First-principles data

formula & system & functional & shortest bond from adsorbate H to surface Rh [Å] \\
\hline
further H atom added to Rh(111) with an existing H coverage of 5.1 atoms nm⁻² & 1.57 nm² cell & rev-vdW-DF2 & 1.84 \\